First-principles data

crystal, system, method, remark, Arrhenius activation energy of the reaction from the adsorbed state at 400 °C [eV], "log10 of the first-order rate constant for reaction of the adsorbed species, in s⁻¹, at 400 °C", log10 of the backward rate constant (s⁻¹) at 400 °C, log10 of the fraction of impinging molecules that react at 400 °C
a-Si3N4 with 4.3 NH2/nm² and 4.3 NH/nm², "reaction [C6H5S]* + MoCl5 → Cl* + [C6H5S]MoCl4 at a full inhibitor layer of benzenethiol (bound by PhSH + NH2* → C6H5S* + NH3; 3.4 per nm²), 1.16 nm² cell, gas at 10 Pa", transition-state theory on rev-vdW-DF2//r2SCAN+rVV10, "not checked against measurements; from a constrained structure, not a true saddle; its edge-sharing tetrahedra may be unusually reactive; one patch of a glass that a learned potential made; the slab has a lower form; with estimated vibrations", 1.28, 1.1, -1.1, -12.5